Computed values

Ca2SnBr6 (#166) was studied in r2SCAN+rVV10, where its modulus of rigidity equals 8 GPa and its modulus of elasticity equals 21 GPa.

MnCo3Al4 (R-3m) was studied in r2SCAN meta-GGA, where its modulus of rigidity equals 92 GPa and its modulus of elasticity equals 230 GPa.

Within r2SCAN meta-GGA, Zr19N20 (#160) is found to have a modulus of rigidity of 166 GPa and a modulus of elasticity of 407 GPa.

Within r2SCAN meta-GGA, Mn2C (#162) is found to have a modulus of rigidity of 65 GPa and a modulus of elasticity of 172 GPa.